ωB97X-D3(BJ) gives the gas-phase ligand exchange PtH2(CH3)Cp + BH3 → PtH3Cp + BH2CH3 a Pt-H bond length in the first product (bond formed by the reaction) of 1.55 angstrom, a Pt–H Mayer bond order in the first product (new bond) of 0.88, a Hirshfeld atomic charge of platinum in product 1 of 0.25 e, a r_B–C (new bond in product 2) of 1.56 angstrom, a Mayer's bond order for the new boron-carbon bond in the second-listed product of 1.16 and a B Hirshfeld charge (product 2) of 0.18 e. ωB97X-D3(BJ) predicts that gaseous PtHMe(cod)⁻ (doublet, anion of: (1,5-cyclooctadiene)hydrido(methyl)platinum) (remark: the ion is at best metastable) has a central atom–ligand distance d(Pt–H) of 1.619 angstrom, a min. Pt-C distance (centre to ligand) of 2.101 angstrom, a longest Pt(center)–C(ligand) distance of 2.197 angstrom, a carbon–platinum–hydrogen angle of 86 °, a C-Pt-cod angle of 137 degrees and a H-Pt-cod angle of 137 degrees.